## 6-layer MoS2 with stacking order AbA-CaC-AbA-BcB-CaC-AbA, anion positions in capital letters, lowest atomic plane first
HSE06 on r2SCAN+rVV10 geometries results
remark: not checked against measurements
energy of the valence band top at the Gamma point measured from the vacuum level above: -5.836 eV
layer-resolved VBM weight (layer 1, numbered bottom to top): 0.00 %
layer-resolved VBM weight (layer 2, numbered bottom to top): 3 %
layer-resolved VBM weight (layer 3, numbered bottom to top): 12 %
layer-resolved VBM weight (layer 4, numbered bottom to top): 32 %
layer-resolved VBM weight (layer 5, numbered bottom to top): 40 %

## an NbOI2-type monolayer of TaOClI (Cl above, I below), relaxed from a polar start
r2SCAN results
remark: not checked against measurements; it has no polar well
VB edge position relative to E_vac on the upper side: -6.071 eV
E_C − E_vac,top: -4.929 eV

## MgCl2 on PtS2 (antiparallel heterobilayer, AbC BaC stacking), sites labeled bottom to top, uppercase for anions and lowercase for cations, strained to the same lattice parameter
optB86b-vdW results
remark: not checked against measurements
VB edge position relative to E_vac on the upper side: -6.352 eV
E_C − E_vac,top: -4.617 eV

## bilayer of ZrSSe (S-Zr-Se from the bottom) in AbC AbC stacking, anion positions in capital letters, lowest atomic plane first
HSE06 on r2SCAN+rVV10 geometries results
remark: not checked against measurements
energy of the valence band top at the Gamma point measured from the vacuum level above: -6.476 eV
layer-resolved VBM weight (layer 1, numbered bottom to top): 24 %
layer-resolved VBM weight (layer 2, numbered bottom to top): 76 %
CBM at M vs. vacuum (top surface): -5.084 eV
CBM weight on layer 1 from the bottom: 70 %
CBM weight on layer 2 from the bottom: 30 %

## a parallel bilayer of MoSi2N4 in AbBcBbA BcCaCcB stacking, under a vertical pressure of 1 GPa, sites lettered from the bottom, anions in capitals
optB86b-vdW results
remark: not checked against measurements
VB edge position relative to E_vac on the upper side: -5.335 eV
E_C − E_vac,top: -3.782 eV

## bilayer of WSiGeN4 (N-Si-N-W-N-Ge-N from the bottom) in AbBcBbA BcCaCcB stacking, anion positions in capital letters, lowest atomic plane first
r2SCAN+rVV10 results
remark: not checked against measurements
energy of the valence band top at the Gamma point measured from the vacuum level above: -5.550 eV
layer-resolved VBM weight (layer 1, numbered bottom to top): 3 %
layer-resolved VBM weight (layer 2, numbered bottom to top): 97 %
K-point conduction-band minimum (CBM) measured from the upper-surface vacuum level: -4.146 eV
CBM weight on layer 1 from the bottom: 100 %
CBM weight on layer 2 from the bottom: 0.00 %

## monolayer Al2S2Se in the α-In2Se3 structure with atomic sequence S–Al–Se–Al–S from bottom to top, geometry optimized from a polar guess, CN 4 metal at the bottom and CN 6 metal at the top
r2SCAN+rVV10 results
remark: not checked against measurements; another form is lower than the polar one
energy of the valence band top at the Gamma point measured from the vacuum level above: -6.958 eV
CBM at M vs. vacuum (top surface): -5.177 eV

## bilayer of GaSe-type Ga2SeTe (Se-Ga-Ga-Te from the bottom) on SnSe2 in AbC AccA stacking, sites labeled bottom to top, uppercase for anions and lowercase for cations, strained to the same lattice parameter
optB86b-vdW results
remark: not checked against measurements; rough, as the gap is nearly or fully closed
VB edge position relative to E_vac on the upper side: -5.036 eV
E_C − E_vac,top: -4.980 eV

## 1L Ga2Se2Te (α-In2Se3 prototype, bottom→top Se-Ga-Se-Ga-Te), geometry optimized from a polar guess, CN 4 metal at the bottom and CN 6 metal at the top
HSE06 on r2SCAN+rVV10 geometries results
remark: not checked against measurements; another form is lower than the polar one
energy of the valence band top at the Gamma point measured from the vacuum level above: -5.405 eV
conduction band edge at Γ with respect to the vacuum level above the slab: -4.804 eV

## bilayer of MoSiGeN4 (N-Si-N-Mo-N-Ge-N from the bottom) on WSi2N4 in AbBcBbA CaAbAaC stacking, sites labeled bottom to top, uppercase for anions and lowercase for cations, strained to the same lattice parameter
LDA results
remark: not checked against measurements
VB edge position relative to E_vac on the upper side: -5.952 eV
E_C − E_vac,top: -4.498 eV

## a bilayer of WSSe (S-W-Se from the bottom) on WSSe (Se-W-S from the bottom) in AbA BcB stacking, at +2% biaxial strain, sites lettered from the bottom, anions in capitals
HSE06 on r2SCAN+rVV10 geometries results
remark: not checked against measurements
energy of the valence band top at the Gamma point measured from the vacuum level above: -4.873 eV
layer-resolved VBM weight (layer 1, numbered bottom to top): 47 %
layer-resolved VBM weight (layer 2, numbered bottom to top): 53 %
K-point conduction-band minimum (CBM) measured from the upper-surface vacuum level: -3.709 eV
CBM weight on layer 1 from the bottom: 100 %
CBM weight on layer 2 from the bottom: 0.00 %